[r²SCAN] (100) tetragonal AgZn₂GaS₄ surface in I-42m, tetragonal, t_film = 5.5 Å: E_vac − E_VBM = 6.25 eV
[GGA-PBEsol] orthorhombic CsH₂I in Pmmn, orthorhombic: min. optical phonon freq. at Γ (imag. as negative) = -167.7 1/cm, strong-absorption onset (α = 10 μm⁻¹) = 4.630 eV, optical reflectivity at a wavelength of 589 nm = 9.428 %, n at 589 nm = 1.886, optical extinction coefficient at a wavelength of 589 nm = 0.000, n at 193 nm = 2.032
[HSE] Ni2Pt2Al3Si5 in Fmm2: computed Eg = 0.00 eV
[SevenNet-0 (machine-learned potential)] PtZn3 in Pm-3m, Mn substituting for Pt, 1 in 8: energy of substitution = 1.38 eV
[GGA-PBEsol] Au5Ag4In2 in Pbam, (100) surface, 10.5 Å film: workfunction = 4.71 eV
[r²SCAN] tetragonal Hf₂Fe₂IrRhIn₂ in P-4m2, tetragonal: unit-cell edge length a = 4.475 Å, cell parameter along the c axis = 6.333 Å, volumetric mass density = 13.01 g/cm3, mean NN distance = 2.733 Å, avg. distance from In to its 8 NNs = 2.741 Å
[r2SCAN+SOC] trigonal SrCu₂SnSb₂ in P-3m1, trigonal: density of electronic states g(E) within roughly 0.4 eV on either side of the Fermi level = 0.176 states/eV per atom
[r²SCAN] (100) tetragonal AgCuHgSiS₄ surface in I-4, tetragonal, t_film = 5.5 Å: computed Eg = 1.35 eV
[PET-OMat-S (machine-learned potential)] (100) tetragonal Pt₅NiGeSi₂ surface in I-4m2, tetragonal, t_film = 7.8 Å: γ_surf = 1.24 J/m²
[GGA-PBEsol] orthorhombic ordered PbS₀.₈₇₅Se₀.₁₂₅ in Cmmm, orthorhombic: unit-cell edge length a = 8.386 Å, unit cell dimension b = 23.71 Å, cell parameter along the c axis = 4.191 Å
[r²SCAN] (001) monoclinic Ti₂NbPd₈ surface in C2/m, monoclinic, t_film = 12.0 Å: density of electronic states g(E) within roughly 0.2 eV on either side of the Fermi level = 0.576 states/eV per atom
[r²SCAN] ZnHf2O5 in Cmcm (remark: doubtful): harmonic average of the effective mass of holes over crystal directions = 2.751 m0